Calculated properties

Crystal & Symmetry & System & Method & Remark & Result \\
\hline
zincblende gallium arsenide & No. 216 & Ga-site vacancy paired with B replacing Ga, charge -1, spin 1, about Cs symmetry, nucleus: Ga with 4 As at 2.44 to 2.50 Å, 4.32 Å from the atom with the most spin, mean of 2 alike & DD-PBE0 on HSE06 geometries & the isotropic part lacks core polarization & A$_{iso}$(⁶⁹Ga) -10.8 MHz; Ga-69 dipolar hyperfine constant A$_{dip}$ (A∥ = A$_{iso}$ + 2A_dip) 1.10 MHz \\
silicon nitride & - & primary Si recoil, β-Si3N4 structure, bonded to 4 N, 182-atom cell at 0 K, kicked along [-0.54 0.06 0.49 -1], 34° from pointing at a bonded neighbour, on a line that passes 0.3 Å from the Si atom 3.0 Å ahead, one trajectory after a recoil of 97.2 eV & r2SCAN molecular dynamics & - & final count of defect atoms (interstitials + shifted atoms + antisites) 4; number of same-species replacements 0.00; final displacement of the primary knock-on atom 2.2 angstrom \\
the reaction CH3OH* → CH3* + OH* on Ir(111) precovered with 7.8 CO per nm² & - & 1.03 nm² cell & harmonic transition-state theory on RPBE//rev-vdW-DF2 & the layer rearranges into a higher form than its reference, and a lower one may exist; a lower path, on which other bonds change too, may exist; the reactant is unbound in this method, so this means little & log10 of the forward rate coefficient in s⁻¹ at 200 °C -12.1; log10 of the forward rate coefficient in s⁻¹ at 300 °C -7.7; log10 of the forward rate coefficient in s⁻¹ at 400 °C -4.6 \\
[TiCl$_3$(OH)(H$_2$O)$_2$]⁻ anion in water & - & octahedral, doublet & ωB97M-V/SMD//B3LYP-D4 with no outer waters & - & ε$_{HOMO}$ -7.769 eV; energy of the lowest unoccupied molecular orbital (which may be diffuse) 0.577 eV; implicit-solvent free energy of solvation -290.5 kJ/mol; magnitude of the dipole moment with the center of mass as origin 11.33 D \\